| Compound | Space group | Case | Method | Remark | Mean phonon-defect scattering rate from the mass change alone (0.5 THz) [ns⁻¹] | Mean phonon-defect scattering rate from the mass change alone (1 THz) [ns⁻¹] | Mean phonon-defect scattering rate from the mass change alone (1.5 THz) [ns⁻¹] | Mean phonon-defect scattering rate from the mass change alone (2 THz) [ns⁻¹] | Mean phonon-defect scattering rate from the mass change alone (3 THz) [ns⁻¹] | Mean phonon-defect scattering rate from the mass change alone (4 THz) [ns⁻¹] |
|---|---|---|---|---|---|---|---|---|---|---|
| zinc-blende GeSi | F-43m | Nb on Si's site, ordered model, charge -1, 2 unpaired electrons, no free-carrier scattering, 1e20 defects/cm³ | HSE06 (partly with r2SCAN force constants) + T-matrix and Boltzmann transport | the same calculation in r2SCAN missed its lab check on dopants that give free carriers; leaves out scattering by the defect's spin or reorientation; from a small supercell, whose images affect the defect strongly; the real, disordered material conducts heat much less well | 0.0077 | 0.14 | 1.0 | 6.2 | 39 | 18 |